Calculated properties

- glassy InGaZnO4, In atom (bonded to 5 O; 3.49 Å from the defect) at interstitial H (charge -1; as H on metal; nearest metals Zn at 1.7 Å, Zn at 1.7 Å, Ga at 2.8 Å, Zn at 3.4 Å and Ga at 3.5 Å): LAK on r2SCAN geometries (remark: such values missed their lab check, which had only other elements; a learned potential made the glass; usually not the lowest form at this charge; includes a lasting rearrangement of the glass) quadrupole coupling constant C_Q of ¹¹⁵In 266 MHz